Computed values

optB88-vdW//rev-vdW-DF2 run on dissociation of adsorbed BHOC(CH3)(CHC(CH3)(O)) into acac* and BH* on Rh(100), acac: acetylacetonate (remark: not checked against measurements; a bond is so stretched that an adsorbate may be little more than its pieces) finished: reaction energy for separately adsorbed reactants and products = -0.27 eV
r2SCAN+rVV10//rev-vdW-DF2 run on the reaction AlH(CH3)2* → Al(CH3)2* + H* on Al/Ir-terminated IrAl(110) precovered with 2.9 PF3 per nm², 1.02 nm² cell (remark: this method puts whole depositions too far uphill; a bond is so stretched that an adsorbate may be little more than its pieces) finished: reaction energy for separately adsorbed reactants and products = -0.27 eV
RPBE//rev-vdW-DF2 run on reaction Al(N(CH3)2)2* → Al(N(CH3)2)* + N(CH3)2* on Al/Cu-terminated η2-CuAl(001) (axes b < c < a) (remark: this method puts whole depositions too far uphill) finished: reaction energy for separately adsorbed reactants and products = 0.38 eV
r2SCAN+rVV10 run on bare Cu(111) facet, reaction OH* → O* + H* (ligand's decomposition on a metal; following H2O → OH* + H), surface cell area 0.88 nm² (remark: not checked against measurements) finished: reaction energy = 0.64 eV, reaction energy to the product, at the best site found = 0.57 eV
HSE06-D3(BJ)//r2SCAN+rVV10 run on Ge(100)-(2×1), with one H on each dimer atom, etch step (*Ge)2(*GeH)GeF + F2(g) → (*Ge)2GeF2 + *GeHF (F2 breaking the Ge-Ge dimer bond), 1.28 nm² cell (remark: not checked against measurements) finished: E(product) − E(separated reactants) = -6.44 eV
r2SCAN+rVV10//rev-vdW-DF2 run on reaction Ir(hfac)(CO)2* + O* → Ir(CF3C(O)CC(CF3)O)(CO)2* + OH* on Ir(100), hfac: hexafluoroacetylacetonate (remark: this method puts whole depositions too far uphill) finished: reaction energy for separately adsorbed reactants and products = -0.56 eV
rev-vdW-DF2 on r2SCAN+rVV10 geometries run on a-Si:H with C_H = 10 at.% (simulation cell: H12Si108), reaction Si-Si + HBr → Si-Br + H-Si of one molecule with one Si-Si bond, representative site, Si–Si bond 2.29 Å, attacked Si bound to 1 H and 3 Si, leaving Si bound to 4 Si at 103°, 113° and 123° to the bond (remark: the same calculation in r2SCAN+rVV10 missed its lab check on reaction energies; a learned potential made the glass; other bonds change too; some cells of the glass have a lower form; the attacked bond doesn't fully break) finished: ΔE_rxn (vs. free molecule + empty glass, negative = favourable) = 0.65 eV
r2SCAN+rVV10 run on non-crystalline Zr2Al2O7, reaction Zr-O + NH3 → Zr-NH2 + H-O of one molecule with one Zr-O bond, one typical reaction site, bond length 2.17 Å, first shell of the attacked Zr: 7 O, of the leaving O: 1 Al and 2 Zr at 97° and 107° to the bond (remark: this method missed its lab check on reaction energies; a learned potential made the glass; other bonds change too; the search is unsure in glasses with a metal; the attacked bond doesn't fully break) finished: ΔE_rxn (vs. free molecule + empty glass, negative = favourable) = 2.52 eV